Simulation summary

wurtzite GaN (P63mc), In on Ga's site next to a vacancy of Ga, charge -3; r²SCAN; Bader charge on a single N atom at 3.5 Å from the defect centre: -1.59 e; Bader charge on a single Ga atom at 3.9 Å from the defect centre: 1.63 e; Bader charge on a single Ga atom at 4.1 Å from the defect centre: 1.61 e; Ga Bader charge averaged over 2 atoms located 4.5 Å from the center of the defect: 1.61 e
AlN(0001) with 75% OH and 25% H2O on the top-layer Al sites, N atom (bonded to 2 C and Hf) of intact adsorbed Hf(NMe2)4, surface concentration Γ = 1.00 nm⁻²; r²SCAN on r²SCAN+rVV10 geometries (remark: the slab has an unscreened polarization field; the surface is metastable, as it has a lower form; at best metastable, as a reacted form is lower); Bader charge on N in the ground state: -1.30 e; Bader charge of N with the core hole (hole charge included): -1.20 e; Bader electron gain ΔN of the adsorbate in response to core ionization (overestimates the transferred charge): 0.13